Calculated properties

PBEsol on rescaled r2SCAN geometries run on Ni2Al3 in P-3m1, interstitial P, P takes a site of Al and pushes that atom out, under 1 bar each of PH3 and H2, if no compound forms (remark: not checked against measurements; beyond the dilute limit, so only a formal value) finished: log10 of the solubility in P atoms per host atom (800 °C) = -1.4
HSE06 on r2SCAN geometries run on α-cristobalite SiO2(101) surface with 4.9 F atoms per nm², recoil ejection of SiF from the surface, kick 25° from the outward normal at a random open azimuth to the group SiF as a whole, which has 3 Si-O bonds to the surface and whose Si lies 1.45 Å below the highest atom, 1.63 nm² cell at 0 K (remark: not checked against measurements) finished: frozen-atom removal energy (to take neutral SiF far away with every atom frozen) = 16.02 eV